Si(100)-2×1 with the dangling bond of every dimer atom saturated by one F, etch step (*Si)2(*SiF)SiF + HF(g) → (*Si)2SiF2 + *SiHF (HF breaking the Si-Si dimer bond; biaxially strained by +2%), cell area 1.23 nm² / r2SCAN+rVV10 (remark: not checked against measurements) / adsorption energy before reaction (negative if bound): -0.35 eV / reaction energy (from the separated reactants to the product): -1.77 eV
α-cristobalite SiO2(101) with 4.9 single silanols per nm², etch step (*O)3Si(CF3) + H2O(g) → (*O)2Si(CF3)(OH) + *OH (H2O breaking the Si-O back bond), 1.63 nm² cell / HSE06-D3(BJ)//r2SCAN+rVV10 with a CCSD(T) cluster correction (remark: not checked against measurements) / adsorption energy before reaction (negative if bound): -0.52 eV / reaction energy (from the separated reactants to the product): 0.10 eV